With HSE06+D3, we obtain for Sr2CdI6 [P-31m] (at 1.5 GPa) a relative volume change of -10.26 %.
With DFT-r2SCAN, we obtain for Mg2CdZnO4 [P-4m2] (at 8 GPa) a relative volume change of -5.422 %.
Calculations on Zr2CO [R-3m] (at 2 GPa) with DFT-r2SCAN yield a relative volume change of -0.928 %.
Calculations on TiNbCoSi2 [I-4m2] (at 5 GPa) with DFT-r2SCAN yield a relative volume change of -3.083 %.